Task: estimate the r²SCAN result for Y4AuS2 (space group No. 63).
Answer: Y 4d orbital occupancy per atom 2.1, yttrium 4d band centre (filled states only, Fermi level at zero) -2.53 eV, Au 5d orbital occupancy per atom 9.5, gold 5d band centre (filled states only, Fermi level at zero) -4.96 eV, S 3p orbital occupancy per atom 4.6 and sulfur 3p band centre (filled states only, Fermi level at zero) -5.19 eV

Q: What does r2SCAN+rVV10 give for C5H6N4O (space group No. 4)?
A: The ΔE(VB1–VB2) is 0.00 eV.